rev-vdW-DF2//r2SCAN+rVV10 predicts that the reaction 1/2 O2(g) → O(surface) on Ge(110):H (1 ML H on the top Ge atoms) after adsorption of 0.7 O per nm² (1.36 nm² surface cell) (remark: r2SCAN+rVV10 missed its lab check on metals) has a mean ΔE_rxn from zero up to this coverage of -2.52 eV.
HSE06-D3(BJ)//r2SCAN+rVV10 predicts that the reaction O-H* + Ta(OEt)5 → O-Ta(OEt)4* + EtOH (first ligand exchange) on α-cristobalite SiO2(101) surface with 4.9 single silanol groups/nm² (1.63 nm² supercell) has a theoretical thin-slab E_g including surface states prior to reaction of 7.75 eV, an energy of the slab's highest occupied state with respect to vacuum prior to reaction of -9.20 eV, a slab ε_LUMO referenced to the vacuum level (before reaction) of -1.44 eV, a theoretical thin-slab E_g at the TS including surface states of 6.32 eV, a theoretical electronic gap of the thin slab model with its surface states following the reaction and release of any volatile product of 6.26 eV and a slab HOMO energy vs. vacuum after reaction (any gas-phase product removed) of -7.41 eV.
PBEsol predicts that a single fluorine atom on the (100) face of palladium (remark: not checked against measurements) has a ΔE_ads from the free atom (negative = exothermic) of -3.746 eV.
B3LYP-D4/C-PCM predicts that the first transition state in the aqueous cleavage of the Si-O bond of SiF3-OTi(OH)3 (a cluster model of a silicate of Ti) by HF2⁻ (3 further explicit waters, etchant at 1 mol/L, associative path; at this point: Si-F forms and H transfer) has a Si–O_LG distance (LG: leaving group) of 1.573 Å, an abs(ν_imag) of 136 1/cm, a Si-F distance (forming bond) of 2.506 Å and an attack angle relative to the bond to the leaving group of 81 °.